At the rev-vdW-DF2 level, triclinic CuAs2O6 (P-1) shows a volume per atom of 13.9 Å^3/atom. According to CHGNet 0.3.0 (machine-learned potential), trigonal Pd2In3 (P-3m1) (-1.2% biaxial strain in the (0001) plane) has a volume per atom of 20.7 Å^3/atom. At the rVV10 level, C10H16N2O3Se4 (C2/c) shows an enthalpy of formation of -0.14 eV/atom. According to vdW-DF-C09, trigonal V2MoSe2Te4 (P3m1) has a net magnetic moment μ of 0.20 μB/atom. At the LAK level, KLaRu2O6 (P4/mmm) shows a calculated electronic band gap of 0.00 eV. At the r2SCAN meta-GGA level, Rb2AgBr7 (I4/mmm) shows an enthalpy of formation of -1.04 eV/atom. According to DFT (PBEsol), orthorhombic CsTlCu2Cl4 (I222) (remark: doubtful) has an effective mass of electrons of 1.14 m₀. According to rVV10, triclinic C6H16Al2Cl4N2 (P-1) (remark: without LO-TO splitting) has a highest-frequency Γ mode without LO–TO splitting of 3046 cm^-1. According to r2SCAN meta-GGA, Ca3Sc2ZrO9 (P-3m1) has a mass density of 3.579 g/cm^3, a ⟨dNN⟩ of 2.151 angstrom, a lattice parameter along the a axis of 5.753 angstrom, a lattice constant c of 7.209 angstrom and a mean Ca-site bond distance (CN = 12) of 2.885 angstrom. According to MACE-MPA-0 (machine-learned potential), monoclinic K2Hg2STeSe (Cm) has a minimum optical phonon frequency ω_min at the Γ point (imaginary modes negative) of 10.65 cm^-1. At the PET-OMat-S (machine-learned potential) level, orthorhombic Na2CdSiSeS3 (Cmc2_1) shows an enthalpy of formation of -0.86 eV/atom. At the r2SCAN meta-GGA level, tetragonal CaGeTe2 (P4/mmm) shows a volume per atom of 30.0 Å^3/atom.